{"compound": "underdense amorphous InGaZnO₄ of density 4.75 g/cm³", "system": "Zn atom (bonded to 4 O at 1.90 to 2.13 Å), defect-free, quenched sample 5", "method": "LAK on r²SCAN geometries", "remark": "such values missed their lab check; a learned potential made the glass", "⁶⁷Zn quadrupole coupling constant (C_Q) [MHz]": 23.0}